Computed values

At the HSE06 level, an O vacancy decorated with NH near the interface of amorphous HfO2 on amorphous In2O3 (depth in a-HfO2 = 5.4 Å, relative to interface 1) (remark: one site in one model; a metastable level; the passivant doesn't stay bonded at the defect; a nearby site is lower; a lower state of another sort isn't counted; includes a wider rearrangement of the stack; this method missed its lab check) shows a (+3/+2) charge transition level above the VBM of amorphous In2O3 of 1.37 eV and a (+2/+1) charge transition level above the VBM of amorphous In2O3 of 1.98 eV.